Relaxed structures from a DFT study of N on O's site near the interface of amorphous HfO2 on amorphous InGaZn4O7

They can include metastable forms and reference structures, such as a clean host or a free molecule. Learned potentials proposed many of the starting structures, and made any amorphous part.

A periodic cell (Ga11Hf40In11NO156Zn44, charge -1), relaxed in r2SCAN:
263
Lattice="11 0 0 0 11 0 0 0 26.5684" pbc="T T T"
O 4.481 8.569 0.132
O 2.988 6.462 0.637
O 10.991 7.093 0.585
O 9.761 9.478 0.61
In 1.442 2.497 0.833
O 6.889 8.968 0.918
Zn 0.159 10.742 1.015
Zn 7.398 7.074 1.088
O 6.223 5.508 1.281
Zn 6.006 1.707 1.433
Zn 2.882 8.346 1.36
O 1.336 4.466 1.475
O 1.866 9.916 1.451
O 5.129 10.945 1.499
In 8.178 10.396 1.745
Zn 4.451 5.922 1.872
O 10.855 1.547 1.984
Zn 3.305 0.013 2.168
O 7.837 1.373 2.325
Zn 10.276 7.96 2.254
O 2.612 1.813 2.439
Zn 5.569 9.165 2.405
O 5.425 3.175 2.561
O 8.901 4.12 2.628
Ga 9.304 2.358 2.741
Zn 6.93 4.327 2.684
O 8.493 7.202 2.734
O 4.352 7.765 2.749
Zn 1.484 5.12 3.238
O 9.694 9.629 3.314
O 3.498 5.391 3.541
O 6.88 9.921 3.644
Zn 0.976 1.742 3.695
In 3.732 3.157 3.684
O 0.164 6.503 3.721
In 9.066 5.693 4.1
O 3.842 10.57 4.061
Zn 8.166 8.65 4.328
O 1.717 3.426 4.401
Ga 3.769 7.094 4.372
Zn 5.65 0.166 4.451
O 9.942 1.936 4.485
O 2.266 8.245 4.523
O 7.078 4.88 4.596
Zn 9.965 10.978 4.61
O 4.973 2.043 5.04
O 1.131 0.215 5.087
Ga 2.595 9.951 5.199
Ga 0.907 7.223 5.279
Zn 6.282 3.388 5.446
O 8.242 7.217 5.614
O 4.884 7.267 5.833
Zn 0.957 4.376 5.946
O 9.982 4.894 5.852
O 2.119 5.905 6.021
Zn 9.414 3.028 6.076
Zn 6.568 6.159 6.076
O 8.85 10.519 6.124
O 5.875 10.825 6.454
Ga 1.077 1.23 6.659
O 7.636 2.439 6.727
Zn 4.575 1.337 6.788
O 5.263 4.564 6.812
N 0.118 7.902 6.791
Ga 7.561 0.52 6.949
Zn 5.14 8.981 6.878
O 0.287 2.841 6.984
O 3.129 9.519 6.955
Zn 3.803 5.799 7.089
Zn 10.095 9.505 7.223
In 9.449 6.579 7.307
O 2.764 1.166 7.415
O 0.195 0.107 7.821
O 7.543 5.602 7.938
Zn 1.722 7.783 7.917
In 6.454 3.749 8.401
O 6.104 8.352 8.441
O 5.13 2.103 8.512
Ga 2.59 10.537 8.553
O 3.342 6.924 8.661
O 7.599 0.33 8.761
Zn 0.445 3.81 8.775
O 10.494 5.477 8.776
O 9.187 8.458 8.764
O 2.326 4.109 9.087
Zn 3.234 2.437 9.227
O 1.579 9.152 9.304
Ga 0.189 0.904 9.495
In 6.7 6.554 9.604
O 4.163 10.343 9.648
Zn 5.694 0.658 9.661
Zn 4.441 8.37 9.7
O 10.401 2.512 9.83
O 1.986 0.908 9.892
In 7.569 9.436 9.858
O 5.276 4.997 10.009
In 10.701 8.927 10.245
In 3.19 5.567 10.328
Zn 8.304 1.454 10.373
O 7.298 3.19 10.394
O 10.017 10.9 10.424
Ga 10.198 5.912 10.495
O 8.36 6.119 10.915
O 6.189 8.089 10.954
O 6.887 0.118 11.124
O 4.04 2.191 11.074
O 0.427 7.151 11.055
Zn 5.526 3.454 11.35
O 3.676 7.398 11.47
O 8.88 8.914 11.55
In 3.304 0.085 11.569
Zn 8.375 4.271 11.652
O 10.426 4.565 11.748
Zn 10.709 2.636 11.786
Zn 1.96 8.134 12.021
O 1.574 10.006 12.092
O 2.409 4.801 12.176
O 9.041 1.643 12.332
Zn 9.377 10.675 12.28
Zn 2.715 2.794 12.395
Zn 8.2 7.416 12.538
Ga 5.11 8.033 12.57
O 4.725 9.844 12.626
O 1.01 1.964 12.988
Zn 0.622 5.511 13.032
Zn 6.402 10.838 12.961
O 5.141 4.03 13.195
O 6.449 7.014 13.419
O 3.703 1.013 13.5
O 8.185 4.139 13.583
O 1.443 7.223 13.677
Zn 3.504 5.042 13.8
Zn 1.033 10.938 13.755
O 6.55 1.64 13.861
Ga 8.271 2.311 13.911
O 9.502 6.719 13.871
O 10.185 10.016 13.903
Zn 6.479 5.094 14.005
Zn 10.738 8.154 14.248
O 7.15 9.585 14.283
O 2.93 3.229 14.443
O 10.961 4.368 14.637
O 4.465 8.174 14.625
Zn 4.065 10.307 14.587
Hf 4.801 2.245 14.709
Hf 1.098 2.744 15.009
O 2.204 9.79 14.971
O 9.342 1.574 15.212
Hf 9.282 5.304 15.328
Hf 2.541 7.752 15.394
Hf 8.728 10.325 15.384
O 3.058 5.792 15.512
Hf 6.485 7.854 15.506
O 0.956 0.895 15.611
O 7.264 5.918 15.619
O 5.092 3.811 16.05
O 4.754 0.714 16.051
O 0.599 7.934 16.088
O 8.439 8.362 16.13
O 8.213 3.787 16.242
O 7.533 0.489 16.535
O 10.236 10.012 16.638
O 1.825 3.336 16.835
O 5.811 9.122 16.947
Hf 1.304 10.303 16.882
O 5.378 6.577 17.017
O 9.812 6.034 17.132
Hf 8.752 2.084 17.234
Hf 3.388 4.636 17.177
O 2.863 8.736 17.214
Hf 6.614 4.724 17.386
Hf 10.091 8.037 17.448
Hf 5.853 0.074 17.665
O 1.968 0.713 18.078
O 10.267 3.518 18.065
Hf 4.457 7.915 18.195
O 10.178 1.033 18.3
O 7.253 2.863 18.334
O 3.002 6.218 18.37
Hf 0.919 2.309 18.532
O 4.912 4.257 18.523
O 0.332 9.373 18.64
O 7.697 5.807 18.763
O 8.752 8.645 18.913
O 7.523 0.276 18.995
O 4.769 9.859 18.972
O 5.111 1.471 19.211
O 2.346 3.787 19.235
Hf 9.588 5.107 19.2
O 0.315 6.822 19.332
Hf 9.384 10.582 19.557
O 5.648 7.402 19.823
Hf 4.216 3.209 20.109
Hf 1.863 5.653 20.124
Hf 7.237 1.962 20.321
Hf 7.675 7.655 20.295
O 8.68 3.611 20.372
Hf 1.099 8.744 20.365
O 0.654 1.979 20.527
O 2.417 10.297 20.51
O 2.781 7.557 20.626
Hf 4.381 10.941 20.563
O 10.97 4.65 20.747
O 9.012 1.086 20.846
O 9.012 6.386 20.947
O 10.91 10.314 21.05
O 5.929 3.38 21.12
O 3.361 1.64 21.193
O 3.62 4.992 21.195
O 8.37 9.489 21.276
O 6.191 0.493 21.434
Hf 10.026 2.711 21.586
Hf 4.719 7.339 21.665
Hf 1.614 0.674 21.834
O 4.733 9.416 21.894
O 10.992 7.968 22.057
O 6.728 7.959 22.157
O 1.443 5.926 22.32
Hf 10.256 5.87 22.489
O 5.79 5.84 22.621
O 7.912 2.507 22.658
Hf 6.609 10.018 22.733
Hf 9.888 9.822 22.822
O 10.879 1.121 22.939
O 1.792 3.262 22.972
Hf 6.598 4.026 22.983
O 1.796 9.694 22.964
O 10.349 3.913 23.212
Hf 3.022 4.676 23.158
O 8.313 5.439 23.433
O 3.596 7.225 23.355
Hf 1.562 7.712 23.467
O 4.675 3.446 23.642
O 8.316 10.842 23.583
O 2.385 0.991 23.776
O 8.864 8.217 23.763
Hf 7.146 7.034 24.082
O 5.796 0.546 24.236
Hf 0.606 2.427 24.474
O 0.012 6.658 24.484
O 6.089 8.843 24.511
O 10.905 9.534 24.61
Hf 7.803 1.451 24.713
Hf 4.106 1.854 24.871
Zn 9.199 4.09 24.909
O 2.521 5.627 24.884
O 7.246 3.529 24.978
Hf 1.907 10.401 24.981
O 9.603 2.054 25.1
O 5.636 6.05 25.227
O 2.221 8.379 25.286
Hf 3.97 7.133 25.452
O 2.454 2.854 25.61
Hf 9.881 8.065 25.647
O 3.728 10.97 25.721
O 0.048 4.05 25.76
O 8.226 6.937 25.887
O 0.852 0.826 26.014
Hf 5.647 10.16 26.084
Zn 5.966 4.343 26.258
O 7.343 0.375 26.38
O 5.187 2.539 26.376
Hf 1.125 5.629 26.405

A periodic cell (Ga11Hf40In11NO156Zn44, charge +4, net moment 1 μB), relaxed in r2SCAN:
263
Lattice="11 0 0 0 11 0 0 0 26.5684" pbc="T T T"
O 4.361 8.555 0.149
O 10.958 7.028 0.513
O 2.936 6.422 0.663
In 1.455 2.39 0.886
O 6.755 8.899 0.908
O 9.722 9.404 0.874
Zn 7.295 7.041 1.04
Zn 0.187 10.672 1.072
O 6.173 5.486 1.322
Zn 5.899 1.695 1.412
Zn 2.811 8.29 1.396
O 1.294 4.372 1.48
In 7.995 10.428 1.545
O 5.107 10.907 1.53
O 1.801 9.825 1.749
Zn 4.401 5.925 1.92
O 10.852 1.449 2.05
Zn 10.173 7.838 2.092
O 7.75 1.317 2.338
Zn 3.309 10.94 2.267
O 2.594 1.732 2.541
O 5.351 3.181 2.501
Zn 5.506 9.102 2.462
O 8.854 3.951 2.659
Zn 6.888 4.27 2.684
O 8.459 7.105 2.732
Ga 9.28 2.189 2.775
O 4.247 7.733 2.869
Zn 1.515 5.04 3.226
O 3.484 5.324 3.597
O 0.142 6.404 3.621
O 7.03 9.847 3.574
In 3.746 3.089 3.74
Zn 0.955 1.687 3.785
In 9.106 5.534 3.996
O 10.212 9.072 3.952
O 4.021 10.504 4.148
Zn 8.152 8.45 4.191
Zn 5.866 0.151 4.449
O 9.93 1.698 4.52
O 1.717 3.398 4.459
Ga 3.69 6.974 4.505
O 7.113 4.922 4.604
Ga 0.447 7.897 4.627
O 2.227 8.249 4.788
Zn 10.063 10.77 4.897
O 5.144 2.008 4.98
O 1.228 0.158 5.238
Ga 2.736 9.986 5.269
Zn 6.446 3.343 5.441
O 10.035 4.77 5.765
O 8.21 7.292 5.766
Zn 1.023 4.462 5.938
O 4.869 7.388 5.884
Zn 9.56 2.857 6.074
Zn 6.401 6.127 6.061
O 2.374 5.842 6.21
O 8.879 10.455 6.359
O 6.068 10.884 6.491
N 0.033 7.721 6.575
Ga 1.22 1.129 6.828
Zn 4.791 1.395 6.772
O 7.773 2.466 6.808
O 5.313 4.417 6.757
Zn 5.29 9.084 6.884
O 0.362 2.72 6.989
Zn 8.271 8.806 7.126
O 3.269 9.491 7.062
Ga 7.69 0.607 7.169
Zn 2.809 7.475 7.238
Zn 3.591 4.852 7.322
In 9.38 6.133 7.269
O 2.983 1.273 7.418
O 0.787 8.055 7.492
O 7.445 5.584 7.866
O 6.587 8.53 8.227
O 0.901 10.838 8.163
In 6.561 3.774 8.438
O 5.307 2.134 8.495
O 9.162 7.837 8.571
Ga 2.877 10.694 8.556
O 10.467 5.144 8.722
Zn 0.562 3.591 8.793
O 2.504 4.143 8.838
O 8.026 0.285 8.948
O 3.544 6.95 8.914
Zn 3.391 2.485 9.225
In 6.76 6.691 9.523
O 4.517 10.462 9.502
Ga 0.508 0.693 9.776
O 10.625 2.266 9.905
O 5.403 5.041 9.945
Zn 4.103 8.473 9.935
In 10.281 8.777 9.962
In 6.967 9.71 10.005
O 2.32 0.958 10.072
Zn 5.538 1.177 10.124
Zn 8.348 1.563 10.417
O 7.412 3.276 10.405
In 3.332 5.468 10.396
Ga 10.195 5.818 10.376
O 2.483 9.267 10.73
O 0.33 7.194 10.757
O 5.831 8.072 10.812
O 8.373 6.174 10.857
O 10.811 10.487 10.894
O 4.247 2.425 11.03
O 6.791 0.36 11.278
O 8.566 9.03 11.306
Zn 5.692 3.7 11.418
In 3.422 10.928 11.608
Zn 8.381 4.389 11.725
O 10.404 4.541 11.698
Zn 1.896 7.854 11.815
Zn 10.774 2.641 11.865
O 2.252 4.58 11.999
O 3.71 6.815 12.116
Zn 9.336 10.629 12.197
O 9.099 1.6 12.294
Zn 2.788 2.674 12.408
Zn 8.238 7.467 12.484
O 4.815 9.783 12.646
Ga 5.071 7.947 12.706
Zn 0.562 5.467 13.028
O 1.028 1.88 13.076
Zn 6.387 10.887 13.128
O 5.172 4.114 13.204
O 3.755 1.029 13.367
O 6.538 7.058 13.41
Zn 3.496 5.219 13.509
O 1.319 7.261 13.509
O 8.205 4.141 13.611
O 9.474 6.719 13.806
O 10.156 10.007 13.827
O 6.578 1.702 13.898
Ga 8.315 2.307 13.888
Zn 0.765 0.146 14.023
Zn 6.494 5.132 14.074
Zn 10.684 8.157 14.26
O 7.218 9.595 14.308
O 2.996 3.29 14.39
O 10.97 4.396 14.631
Zn 4.029 10.335 14.638
Hf 4.831 2.329 14.7
O 4.505 8.263 14.675
O 2.08 9.857 14.761
Hf 1.212 2.888 15.088
O 9.348 1.522 15.184
Hf 2.481 7.798 15.239
Hf 9.285 5.348 15.345
O 3.058 5.865 15.322
Hf 8.776 10.32 15.435
Hf 6.538 7.897 15.521
O 7.277 5.959 15.664
O 1 1.07 15.791
O 4.736 0.719 15.983
O 5.172 3.848 16.001
O 0.601 7.71 16.003
O 8.245 3.81 16.225
O 8.496 8.366 16.159
O 10.412 9.946 16.521
O 7.566 0.458 16.583
O 1.919 3.497 16.88
O 5.268 6.525 16.979
O 2.89 8.819 17.018
O 5.867 9.102 16.999
Hf 1.404 10.372 16.954
Hf 3.471 4.849 17.056
Hf 8.777 2.105 17.198
O 9.776 6.016 17.173
Hf 6.618 4.714 17.392
Hf 10.201 8.005 17.464
Hf 5.822 0.085 17.657
O 10.242 3.502 18.083
Hf 4.416 7.944 18.133
O 2.017 0.77 18.181
O 10.132 0.978 18.288
O 7.236 2.834 18.288
O 2.952 6.297 18.361
Hf 0.914 2.357 18.548
O 4.866 4.271 18.478
O 0.507 9.319 18.56
O 7.64 5.842 18.771
O 8.839 8.639 18.935
O 4.628 9.909 18.898
O 7.399 0.214 19.042
O 5.077 1.501 19.2
Hf 9.535 5.12 19.208
O 0.23 6.806 19.302
O 2.236 3.792 19.369
Hf 9.274 10.611 19.577
O 5.577 7.446 19.782
Hf 4.142 3.234 20.061
Hf 1.78 5.662 20.137
Hf 7.629 7.657 20.245
Hf 7.137 1.965 20.27
O 8.585 3.613 20.377
Hf 1.041 8.768 20.381
O 0.548 1.984 20.523
Hf 4.309 10.959 20.537
O 2.352 10.306 20.567
O 2.664 7.562 20.719
O 10.877 4.667 20.766
O 8.894 1.103 20.861
O 8.91 6.372 20.976
O 10.811 10.316 21.018
O 5.857 3.38 21.11
O 3.291 1.661 21.162
O 3.602 5.055 21.189
O 8.279 9.492 21.283
O 6.106 0.506 21.439
Hf 9.931 2.715 21.58
Hf 4.658 7.303 21.627
Hf 1.535 0.716 21.809
O 4.67 9.394 21.844
O 10.924 7.929 22.039
O 6.667 7.925 22.127
O 1.373 5.87 22.321
Hf 10.18 5.872 22.491
O 7.852 2.497 22.731
O 5.751 5.832 22.656
Hf 6.543 9.978 22.659
Hf 9.85 9.784 22.818
O 10.81 1.124 22.965
O 1.746 3.23 23.002
Hf 6.49 3.999 22.954
O 1.562 9.688 22.962
Hf 2.968 4.672 23.134
O 10.297 3.892 23.218
O 3.559 7.189 23.352
Hf 1.539 7.67 23.405
O 8.241 5.359 23.515
O 4.602 3.43 23.637
O 8.243 10.78 23.582
O 8.843 8.128 23.716
O 2.356 0.949 23.752
Hf 7.069 7.027 24.062
O 5.687 0.554 24.239
Hf 0.533 2.439 24.486
O 10.981 6.662 24.45
O 6.012 8.828 24.491
Hf 7.708 1.393 24.642
O 10.731 9.615 24.72
Hf 4.009 1.81 24.805
Zn 9.087 4.041 24.861
O 2.482 5.589 24.888
Hf 1.787 10.381 24.938
O 7.121 3.469 25.02
O 9.489 2.083 25.13
O 2.144 8.38 25.238
O 5.584 6.06 25.267
Hf 3.89 7.108 25.456
O 2.388 2.815 25.639
Hf 9.852 8.004 25.592
O 10.953 4.041 25.735
O 3.613 10.966 25.754
O 8.167 6.961 25.882
Hf 5.507 10.118 26.047
O 0.783 0.788 26.059
O 7.228 0.329 26.332
O 5.149 2.565 26.35
Zn 5.878 4.374 26.271
Hf 1.094 5.535 26.403

A periodic cell (Ga11Hf40In11NO156Zn44, charge +2, net moment 1 μB), relaxed in r2SCAN:
263
Lattice="11 0 0 0 11 0 0 0 26.5684" pbc="T T T"
O 4.356 8.556 0.143
O 10.962 7.044 0.534
O 2.937 6.411 0.647
In 1.48 2.409 0.882
O 6.752 8.894 0.9
O 9.714 9.413 0.898
Zn 7.302 7.032 1.043
Zn 0.17 10.695 1.073
O 6.156 5.488 1.317
Zn 5.847 1.71 1.426
Zn 2.797 8.292 1.385
O 1.292 4.387 1.484
In 7.972 10.439 1.542
O 5.104 10.898 1.545
O 1.796 9.841 1.714
Zn 4.392 5.935 1.939
O 10.855 1.472 2.05
Zn 10.229 7.867 2.156
O 7.739 1.329 2.339
Zn 3.298 10.945 2.266
O 2.593 1.746 2.546
O 5.346 3.195 2.543
Zn 5.492 9.082 2.453
O 8.862 3.957 2.639
Zn 6.891 4.274 2.669
O 8.47 7.107 2.716
Ga 9.273 2.193 2.773
O 4.195 7.747 2.868
Zn 1.485 5.071 3.232
O 3.453 5.346 3.612
O 0.133 6.438 3.649
O 7.008 9.852 3.561
Zn 0.942 1.704 3.785
In 3.728 3.118 3.758
In 9.108 5.537 3.987
O 10.209 9.056 3.982
Zn 8.141 8.454 4.168
O 3.991 10.519 4.154
Zn 5.84 0.154 4.436
O 9.912 1.687 4.522
O 1.698 3.414 4.466
Ga 3.632 7.001 4.534
O 7.123 4.9 4.59
Ga 0.38 7.86 4.816
O 2.181 8.271 4.814
Zn 10.044 10.758 4.901
O 5.12 2.014 4.987
O 1.216 0.193 5.244
Ga 2.7 9.995 5.265
Zn 6.419 3.352 5.441
O 8.132 7.298 5.735
O 10.028 4.759 5.751
O 4.91 7.404 5.803
Zn 1.028 4.495 5.95
Zn 6.404 6.135 6.015
Zn 9.549 2.87 6.068
O 2.333 5.918 6.231
O 8.865 10.423 6.373
O 6.053 10.879 6.475
N 10.87 7.626 6.661
Ga 1.221 1.165 6.827
Zn 4.788 1.392 6.77
O 7.761 2.455 6.792
O 5.293 4.454 6.76
Zn 5.237 9.059 6.823
O 0.356 2.747 7.001
Zn 8.199 8.765 7.102
O 3.241 9.515 7.066
Ga 7.677 0.596 7.153
In 9.398 6.155 7.271
Zn 2.471 7.585 7.329
O 2.981 1.309 7.433
Zn 3.642 5.104 7.399
O 0.6 8.166 7.643
O 7.472 5.561 7.842
O 6.492 8.551 8.21
O 0.908 10.878 8.164
In 6.555 3.788 8.421
O 5.325 2.135 8.483
Ga 2.878 10.718 8.549
O 8.928 7.824 8.693
Zn 0.576 3.617 8.803
O 10.431 5.13 8.76
O 3.509 6.901 8.825
O 8.032 0.296 8.935
O 2.512 4.173 8.851
Zn 3.404 2.511 9.194
In 6.874 6.717 9.493
O 4.508 10.476 9.5
In 10.418 8.738 9.732
Ga 0.525 0.706 9.789
Zn 4.173 8.438 9.815
O 10.641 2.272 9.917
O 5.437 5.08 9.933
In 7.056 9.678 9.984
O 2.335 0.961 10.099
Zn 5.549 1.172 10.107
Zn 8.343 1.54 10.428
O 7.418 3.258 10.401
In 3.356 5.464 10.403
Ga 10.198 5.812 10.414
O 0.342 7.187 10.746
O 2.541 9.196 10.672
O 5.852 8.057 10.784
O 10.851 10.409 10.814
O 8.383 6.129 10.907
O 4.269 2.46 10.995
O 6.788 0.329 11.257
O 8.621 9.003 11.286
Zn 5.706 3.725 11.395
In 3.465 10.865 11.568
Zn 8.397 4.345 11.725
O 10.427 4.524 11.724
Zn 1.909 7.836 11.797
Zn 10.785 2.625 11.871
O 2.273 4.56 12.012
O 3.736 6.785 12.119
Zn 9.42 10.552 12.154
O 9.129 1.54 12.29
Zn 2.813 2.635 12.376
Zn 8.289 7.474 12.472
Ga 5.114 7.915 12.663
O 4.838 9.747 12.657
Zn 0.608 5.436 13.035
O 1.048 1.85 13.063
Zn 6.425 10.858 13.106
O 5.203 4.1 13.202
O 3.794 1.009 13.317
O 6.58 7.053 13.396
Zn 3.518 5.186 13.517
O 1.348 7.242 13.501
O 8.232 4.1 13.612
O 9.497 6.702 13.816
O 10.189 9.984 13.836
O 6.604 1.673 13.893
Ga 8.343 2.263 13.882
Zn 0.807 0.113 14.004
Zn 6.53 5.13 14.047
Zn 10.715 8.131 14.269
O 7.24 9.59 14.321
O 3.013 3.25 14.372
O 10.994 4.368 14.633
Zn 4.065 10.312 14.612
Hf 4.853 2.31 14.685
O 4.54 8.227 14.675
O 2.122 9.826 14.722
Hf 1.231 2.85 15.076
O 9.376 1.508 15.196
Hf 2.523 7.779 15.228
Hf 9.299 5.317 15.333
O 3.067 5.833 15.327
Hf 8.807 10.302 15.447
Hf 6.56 7.888 15.521
O 7.289 5.944 15.649
O 1.039 1.026 15.769
O 4.755 0.698 15.966
O 5.167 3.818 16.003
O 0.643 7.718 16.009
O 8.247 3.792 16.224
O 8.522 8.354 16.161
O 7.587 0.439 16.591
O 10.437 9.931 16.552
O 1.931 3.462 16.865
O 5.287 6.517 16.979
O 2.935 8.815 16.993
O 5.895 9.092 17.01
Hf 1.434 10.341 16.952
Hf 3.466 4.827 17.076
O 9.794 6.003 17.142
Hf 8.78 2.098 17.213
Hf 6.626 4.705 17.385
Hf 10.24 7.978 17.483
Hf 5.834 0.082 17.664
O 10.254 3.492 18.074
Hf 4.436 7.932 18.138
O 2.015 0.751 18.178
O 10.14 0.968 18.292
O 7.242 2.83 18.296
O 2.961 6.302 18.356
O 4.875 4.274 18.479
Hf 0.915 2.343 18.555
O 0.591 9.261 18.566
O 7.653 5.833 18.738
O 8.867 8.642 18.932
O 4.627 9.912 18.897
O 7.392 0.221 19.056
O 5.076 1.506 19.196
Hf 9.543 5.126 19.197
O 2.242 3.808 19.336
O 0.202 6.753 19.257
Hf 9.263 10.617 19.594
O 5.587 7.449 19.792
Hf 4.15 3.246 20.071
Hf 1.764 5.66 20.145
Hf 7.141 1.985 20.31
Hf 7.638 7.69 20.262
O 8.599 3.626 20.369
Hf 1.065 8.808 20.426
O 0.552 1.996 20.521
Hf 4.318 10.974 20.539
O 2.359 10.337 20.601
O 2.66 7.556 20.716
O 10.876 4.667 20.773
O 8.905 1.119 20.856
O 8.918 6.39 20.942
O 10.806 10.33 21.019
O 5.854 3.407 21.114
O 3.302 1.682 21.161
O 3.566 5.023 21.207
O 8.28 9.503 21.277
O 6.101 0.521 21.447
Hf 9.932 2.736 21.592
Hf 4.659 7.315 21.649
Hf 1.543 0.761 21.844
O 4.676 9.407 21.836
O 10.916 7.926 22.044
O 6.671 7.942 22.139
O 1.364 5.866 22.328
Hf 10.146 5.88 22.497
O 7.826 2.51 22.682
O 5.719 5.847 22.658
Hf 6.534 10.002 22.692
Hf 9.856 9.822 22.847
O 1.686 3.168 22.943
O 10.795 1.116 22.96
Hf 6.498 4.027 22.989
O 1.528 9.678 22.968
Hf 2.907 4.605 23.135
O 10.26 3.907 23.234
O 8.23 5.432 23.444
O 3.557 7.262 23.361
Hf 1.524 7.656 23.428
O 4.579 3.43 23.641
O 8.237 10.826 23.559
O 2.361 0.932 23.766
O 8.826 8.19 23.752
Hf 7.07 7.037 24.071
O 5.673 0.545 24.242
Hf 0.474 2.434 24.512
O 10.949 6.675 24.463
O 6.005 8.843 24.496
Hf 7.719 1.45 24.652
O 2.446 5.619 24.849
O 10.719 9.645 24.751
Hf 4.021 1.826 24.857
Zn 9.08 4.098 24.92
O 7.137 3.518 24.987
Hf 1.787 10.384 24.954
O 9.499 2.032 25.135
O 5.58 6.067 25.265
O 2.116 8.378 25.261
Hf 3.891 7.11 25.45
O 2.333 2.861 25.593
Hf 9.843 8.027 25.622
O 10.92 4.065 25.753
O 3.603 10.962 25.775
O 8.177 6.943 25.884
Hf 5.502 10.132 26.049
O 0.8 0.801 26.078
O 7.221 0.34 26.324
Zn 5.858 4.335 26.267
O 5.051 2.542 26.393
Hf 1.084 5.55 26.403
